First-principles data

## freestanding (001)-oriented monoclinic ZrO2 (P21/c) thin film with a thickness of 6 cation layers, 2×1 cell, bare, 1 Ti_Zr per 54 Å² cell, dopants in the second cation layer
r2SCAN on r2SCAN+rVV10 geometries results
remark: the same calculation in r2SCAN+rVV10 missed its lab check
segregation energy from the film's middle (negative if favorable): -0.230 eV per Ti